DFT results

formula	space group	theory	remark	result
Ba3CuNb2O9	C2/m	r2SCAN meta-GGA	without LO-TO splitting	top optical phonon 787 cm⁻¹
KLiBeF4	P6_3	r2SCAN meta-GGA	-	strongest Raman line 63 cm-1; strongest Raman line percent of area 23; strongest Raman line efficiency 2.6 ×10⁻⁹ per cm per sr; total Raman efficiency 11 ×10⁻⁹ per cm per sr; mean electronic permittivity 1.79